First-principles data

formula  symmetry  case  theory  remark  result
Si6GeC2Sn3  Cm  -  r²SCAN  -  density 4.588 g/cm³; mean distance to the nearest neighbour 2.169 Å; lattice constant a 15.94 Å; lattice constant b 3.257 Å; lattice constant c 9.082 Å; β of the conventional cell 107.5 °
ordered PtS0.5SeTe0.5  Cm  (010) face, 5.7 Å thick film  GGA-PBEsol  -  work function 5.27 eV
L10 FeNi  P4/mmm  (110) face, 8.9 Å thick film  GGA-PBE  -  surface energy 2.35 J/m²
ordered Cs0.5Rb0.5Cl  P4/mmm  (110) face, 10.1 Å thick film  GGA-PBEsol  -  surface energy 0.10 J/m²
BiFeO2S  P4mm  neutral fluorine interstitial defect, cell size N_atoms = 30  GGA-PBE  doubtful  net spin moment of the cell 0.255 μB; largest spin moment on one atom 3.334 μB
ε-iron  -  (0001) face, 5.7 Å thick film  LDA  doubtful  density of states within about 0.2 eV of the Fermi level 1.212 states/eV per atom
NiPdSi2  P21  -  GGA-PBEsol  -  lattice constant a 4.482 Å; lattice constant b 4.860 Å; lattice constant c 4.641 Å; density 7.276 g/cm³; mean distance to the nearest neighbour 2.402 Å; β of the conventional cell 92.35 °
iridium oxide (IrO2)  Pa-3  (110) face, 5.2 Å thick film  r2SCAN+D3(BJ)-ATM  doubtful: the cells may differ in a second way, such as a distortion that only some of them made, so their differences needn't come from the stated change  work function 5.57 eV
ordered HfSnSe1.5S2.5  Cm  -  PBE+D3(BJ)  -  lattice constant a 13.03 Å; lattice constant b 7.352 Å; lattice constant c 5.877 Å; density 5.857 g/cm³; mean distance to the nearest neighbour 2.582 Å; β of the conventional cell 92.48 °
TaW  Cmmm  (100) face, 6.4 Å thick film  GGA-PBEsol  -  density of states within about 0.2 eV of the Fermi level 1.554 states/eV per atom
HfNZr  Pmn21  (100) face, 8.2 Å thick film  GGA-PBE  -  density of states within about 0.2 eV of the Fermi level 0.808 states/eV per atom
hexagonal Laves phase Al2Hf  -  -  MACE-MPA-0 (machine-learned potential)  -  volume 17.4 Å³ per atom